DFT results

r2SCAN+rVV10 run on NaZn3GaTeSe4 [P2_12_12_1, no. 19] finished: density = 5.17 g/cm³, energy above competing phases = 47 meV/atom, cohesive energy = 3.05 eV/atom
r2SCAN+D4 run on Bi2PtO4 [P-1, no. 2] finished: density = 10.75 g/cm³
DFT-r2SCAN run on zinc tin phosphide [Pmc2_1, no. 26] finished: net magnetic moment = 0.00 μB per atom
DFT-r2SCAN run on ZnBe4Se5 [I-4], (312) surface finished: surface energy = 0.52 J/m²
DFT-r2SCAN run on Ni2Ir3Ga3 (104) surface [P4/mmm, no. 123], slab: large finished: adsorption energy of H2O by r2SCAN = -0.47 eV, adsorption energy of NH3 by r2SCAN = -1.20 eV, adsorption energy of H2O less that of NH3 by r2SCAN = 0.73 eV
DFT-HSE06 run on CuAlI4 [P-43n, no. 218] finished: calculated band gap = 4.09 eV
r2SCAN+U run on MnSiAs2O6 [P21/c], neutral O vacancy, O-rich finished: formation energy = 3.30 eV
r2SCAN+rVV10 run on NaBaHO [F-43m, no. 216] finished: bulk modulus = 26 GPa
r2SCAN+rVV10 run on Ga4GeSiTe4 [P3m1, no. 156] finished: volume = 28.4 Å³ per atom
r2SCAN+rVV10 run on gold [P-3m1, no. 164] finished: density = 17.57 g/cm³, energy above competing phases = 106 meV/atom, cohesive energy = 3.71 eV/atom, states at Fermi level = 0.29 per eV per atom [expt.: Au (Fm-3m): density 19.32 g/cm³ (cast), cohesive energy 368.2 kJ/mol]
DFT-r2SCAN run on Ti4Pt2B9 (0001) surface [P3m1, no. 156] finished: surface energy = 1.50 J/m²
HSE06+D3 run on YSiTe3 [P-31m], neutral Te vacancy finished: change of the net moment by a vacancy = 0.00 μB